Calculations on ZrTi3O8 (space group Pm, monoclinic) (uniaxial [010] strain of +1.2%) with WC yield a CBM effective mass of 3.43 m₀.
With rMGGAC, we obtain for Rb2HfClBr5 (space group I4mm, tetragonal) (remark: doubtful) a CBM effective mass of 1.75 m₀.
With DFT-PBEsol, we obtain for Cd3Zn4Te7 (space group Cm) a CBM effective mass of 0.07 m₀.
Calculations on LiHfIrGe (space group F-43m, cubic) with DFT-PBEsol yield a CBM effective mass of 0.39 m₀.
With DFT (LDA), we obtain for Te2Se (space group P63mc, hexagonal) (uniaxial [0001] strain of +1.5%) a CBM effective mass of 0.11 m₀.
Calculations on Ba4Au2BiP (space group Pmmm, orthorhombic) with DFT (r2SCAN) yield a CBM effective mass of 0.20 m₀.
With rVV10, we obtain for C6H18SSi2 (space group C2/c, monoclinic) (at p = 8 GPa) a CBM effective mass of 0.61 m₀.
With DFT-PBEsol, we obtain for Mg4Cd4S7Se (space group P3m1, trigonal) a CBM effective mass of 0.18 m₀.